| crystal | symmetry | case | functional | remark | electron affinity χ [eV] |
|---|---|---|---|---|---|
| Ba3Y2O6 | I4/mmm | (101) surface, 4.3 Å film | HSE06 hybrid DFT | - | 1.19 |
| RhS3Sb | - | Ir-on-Rh substitution in a sheet, 1 in 8 | DFT-LDA | - | 4.84 |
| lanthanum molybdenum oxide (LaMoO4) | No. 15 | (010) face, 17.2 Å film | HSE06 hybrid DFT | - | 2.99 |
| GdIS | No. 59 | nanosheet, 2 layers | r2SCAN+D3(BJ) | - | 4.28 |
| Ag2Cl6Te | No. 148 | nanosheet, 1 layer | PBEsol+D3(BJ) | - | 4.73 |
| barium palladium sulfide (BaPdS2) | - | slab model of the (110) surface, about 11 Å thick, with Ca for the outermost Ba | r2SCAN meta-GGA | - | 3.73 |
| NpO2 | Fm-3m | (110) surface, 9.4 Å film | HSE06 hybrid DFT | - | 1.70 |
| CaBiO2Cl | P21/m | (010) surface, 6.1 Å film | vdW-DF3-opt1 | - | 2.39 |
| Mo4AlS8 | I-4m2 | (001) surface, 4.8 Å film | r2SCAN meta-GGA | - | 4.75 |
| Ge3O4 | - | (010) film, about 12 Å thick, with S for the outermost O | r2SCAN meta-GGA | - | 3.96 |
| lutetium oxide (LuO2) | No. 12 | (010) face, 3.6 Å film | HSE06 hybrid DFT | - | 1.82 |
| SnGe2 | Imma | (001) surface, 12.0 Å film, hydrogen-capped | r2SCAN meta-GGA | - | 4.01 |
| Mg3SeTe2 | No. 9 | (010) face, 20.0 Å film | r2SCAN meta-GGA | - | 3.03 |
| sodium copper zirconium sulfide (Na2Cu2ZrS4) | No. 12 | (010) face, 5.5 Å film | HSE12s | - | 3.04 |
| CdGe2O5 | P-1 | (010) surface, 9.9 Å film | DFT (PBEsol) | - | 5.33 |
| thallium zinc chloride (TlZnCl3) | No. 12 | (001) face, 19.4 Å film | HSE12 | doubtful: the cell may not be fully relaxed | 2.46 |
| ordered Mg0.75Zn0.25O | No. 8 | (010) face, 4.9 Å film | HISS | - | 2.21 |
| Ag3PSe4 | No. 31 | (100) face, 3.9 Å film | HLE17 | - | 4.93 |
| layered antiperovskite I2Na4O | - | (100) face, 6.9 Å film | MS-PBEl | - | 1.94 |
| HfTiS4 | C2/m | sheet, 1 layer | DFT-LDA | - | 5.86 |
| MgI2 | R-3m | sheet, 3 layers | r2SCAN+D3(BJ) | - | 2.55 |
| lithium tantalum oxide (Li2TaO3) | No. 12 | (010) face, 4.4 Å film | TASK | - | 1.21 |
| InSSbSn | No. 160 | (11-20) face, 9.5 Å film | HLE16 | - | 4.67 |
| HfZr2TiS8 | Pm | sheet, 2 layers | MGGAC | - | 5.76 |
| wurtzite-derived Mg2N3Sb | - | (100) face, 10.3 Å film | vdW-DF3-opt2 | - | 3.61 |
| magnesium cadmium zinc selenide (Mg2CdZnSe4) | No. 8 | (010) face, 8.3 Å film | r2SCAN meta-GGA | - | 3.57 |
| lanthanum nickel titanium oxide (La2NiTiO6) | No. 14 | (010) face, 5.5 Å film | HSE06 hybrid DFT | - | 1.94 |
| Li3LaAs2 | - | (10-10) film, about 11 Å thick, with Ag for the outermost Li | HSE06 hybrid DFT | - | 4.42 |
| In4S2Se3Te | - | nanosheet | DFT (PBEsol) | doubtful | 5.54 |
| cadmium tin zinc telluride (CdSnZn2Te4) | No. 82 | (100) face, 9.8 Å film | DFT-LDA | - | 4.46 |
| Bi2I2STe | - | nanosheet | r2SCAN meta-GGA | doubtful | 4.66 |
| calcium zinc phosphide (CaZnP) | No. 12 | (110) face, 3.7 Å film | r2SCAN meta-GGA | - | 3.38 |